Computed values

Formula & Symmetry & System & Method & Remark & Result \\
\hline
BaZn2Si2 & I4/mmm & neutral Ba vacancy, 25-atom cell & GGA-PBEsol & - & N(E) within ~0.4 eV of EF 0.267 states/eV per atom \\
Sb5Se5S2 & C2/m & (100) surface, 13.1 Å film & r²SCAN & - & N(E) within ~0.2 eV of EF 0.195 states/eV per atom \\
RuNi2Ga3(110) surface & P4/mmm & 8.5 Å thick & GGA-PBEsol & - & work function 4.8 eV \\
CaVGe3(10-10) surface & P6_3/mmc & 21.3 Å thick & DFT-LDA & - & work function 4.1 eV \\
Ta4Cr2C3 & P3m1 & W substituting for Ta (site 4 of 4), 1 in 16 & GGA-PBEsol & - & energy of substitution 0.6 eV \\
BaCu2O4 & I4_1/a & neutral O vacancy defect, 28-atom supercell, elemental reference states & GGA-PBEsol & - & energy of formation 1.6 eV \\
LaSc2Ga4(100) surface & Immm & 4.1 Å thick & PET-MAD-S 1.6 (machine-learned potential) & - & surface formation energy 1.4 J/m2 \\
H4FeO2Br2 & C2/m & Cr-on-Fe substitution, site fraction 1/5 & GGA-PBEsol & - & energy of substitution -0.7 eV \\
LaBiO4 & - & (001) film, about 10 Å thick (on the ordered crystal's own axes), with Se for the outermost O & GGA-PBEsol & - & E_vac − E_VBM 5.7 eV \\
Ta3W5(110) surface & P4/mmm & 9.0 Å thick & GGA-PBEsol & - & surface formation energy 3.3 J/m2 \\
CrNi5 & P-62m & - & r²SCAN & - & N(E) within ~0.4 eV of EF 1.200 states/eV per atom; degree of spin polarisation around EF -20.65 %; largest local spin magnetic moment μ_spin 2.465 Bohr magnetons \\
Pt2CuAl & I4/mmm & neutral Cu vacancy defect, simulation box of 32 atoms & AM05 & - & N(E) within ~0.4 eV of EF 0.278 states/eV per atom \\
Ca3Mg3In2 & P-62m & (10-10) surface, 6.9 Å film & TM & - & calculated electronic band gap 0.0 eV \\
Zn4Cd2SnO8 & I4/mmm & - & r²SCAN & - & formation energy -1.4 eV per atom \\
RuCo2PtAl4 & R-3m & neutral Co vacancy defect, 32-atom supercell, elemental reference states & r²SCAN+rVV10 & doubtful & energy of formation 0.9 eV \\
Rb2TcBr2I4(110) surface & C2/m & 12.3 Å thick & MS-B86bl & - & work function 5.2 eV \\
LaBiIn2O6 & Pmn2_1 & - & WC & - & calculated electronic band gap 2.7 eV \\
LuInTe2 & Cm & - & HSE & - & lattice constant a 7.498 Å; unit-cell edge length b 4.330 Å; unit-cell parameter c 8.638 Å; mass density 6.742 g/cm³; ⟨dNN⟩ 3.145 Å; mean Te–neighbor distance (3 nearest neighbors) 3.046 Å \\
Sc3Pd2NiSn3 & P-62m & neutral Sc vacancy, 27-atom cell, from the pure elements & r²SCAN & - & energy of formation 2.8 eV \\
CaPb2Br6 & C2/m & - & DFT-LDA & - & hole effective mass (harmonic mean over directions) 1.427 m₀; Voigt–Reuss–Hill shear modulus 9.83 GPa; Young's modulus (Voigt–Reuss–Hill average) 25.88 GPa; polycrystalline Poisson's ratio ν (Hill average) 0.317 \\
CaMgGe & P31m & neutral Ge vacancy defect (next to 3 Ca and 6 Mg), 27-atom supercell, elemental reference states & SCAN+rVV10 & doubtful: it includes the strain energy of another functional's geometry & energy of formation 2.8 eV \\
VRuO3(010) surface & P-1 & 16.9 Å thick & GGA-PBEsol & doubtful & surface formation energy 1.4 J/m2 \\
Ga4N3As & Cm & (010) surface, 8.4 Å film & GGA-PBEsol & - & E_vac − E_VBM 5.0 eV \\
LiAl5S4Se4 & P-42m & - & DFT-LDA & doubtful: it includes the strain energy of another functional's geometry & formation energy -1.0 eV per atom \\